Calculations on La_Hf–V_O complex at the 180° (100) domain wall in orthorhombic Pca2_1 HfO2 (same tetragonal distortion in both domains, no polar-layer offset, q = +1, complex at nonpolar parent coordinates (0.5, 0, 0.5) and (0.25, -0.25, 0.75), 3-coordinate O site, 51 Å² of DW per complex, DW motion without O leaving its cation tetrahedron) with r²SCAN+rVV10 (remark: not checked against measurements; depends on the cell's width) yield a ΔE‡ for motion of the undefected domain wall, same area of wall of 0.308 eV.